Task: estimate the rev-vdW-DF2 result for the elementary step cyclo[CCHCHCHCH]* + O* -> cyclo[CCCHCHCH]* + OH* on the Ru(10$\bar{1}$1) surface.
Answer: C–H distance in the transition state, breaking bond 1.38 Å, transition-state H–O distance for the bond being formed 1.35 Å, magnitude of the TS imaginary frequency with the slab atoms held fixed 1571 cm-1, transition-state net Bader charge of the adsorbate -1.41 e and ZPE(TS) − ZPE(reactant state) -0.13 eV